DFT results

PBEsol gives Cd_Pb in PbO₂ (Pnma) (1 in 8) an electronic DOS in a window of about ±0.4 eV centered on the Fermi energy of 0.792 states/eV per atom.

r²SCAN predicts that Mn₂TiSe₄ (P-1) has an electronic DOS in a window of about ±0.4 eV centered on the Fermi energy of 0.359 states/eV per atom, a spin polarization P close to the Fermi level of 70.68 % and a maximum atom-resolved spin moment of 4.283 μB.

PBEsol predicts that Cu₃Pd₃In₂SnSb (Pm) has an electronic DOS in a window of about ±0.4 eV centered on the Fermi energy of 0.306 states/eV per atom and a mixing energy relative to Cu₆In₂SnSb and Pd₆In₂SnSb in the Pmm2 structure of -52.48 meV atom⁻¹.

WC predicts that A15 Mo₃Pt (Pm-3n) has an electronic DOS in a window of about ±0.4 eV centered on the Fermi energy of 0.978 states/eV per atom.